crystal  case  theory  shortest O–Ti bond [angstrom]  maximum O–Ti bond length [angstrom]
fluorinated anatase TiO2(101), with 5.2 terminal F and 5.2 bridging F per nm²  surface O atom (bonded to 3 Ti; 3.4 Å below the surface's top heavy atom; one of 6 alike)  r2SCAN+rVV10  1.88  2.07